r2SCAN meta-GGA gives the (111) surface of PdAu (I41/amd) an E<sub>vac</sub> − E<sub>F</sub> of 5.14 eV.

G0W0 from r2SCAN predicts that NiHfF<sub>7</sub> (P2<sub>1</sub>, #4) (start: r²SCAN) has a G0W0 quasiparticle band gap (r2SCAN starting point) of 2.13 eV, a G0W0/r2SCAN lowest spin-allowed direct bandgap of 2.17 eV, a CBM exchange splitting ΔE<sub>ex</sub> (G₀W₀/r²SCAN) of 4.96 eV and a quasiparticle spin splitting of the VB edge in r²SCAN-based G_0W_0 of 0.57 eV.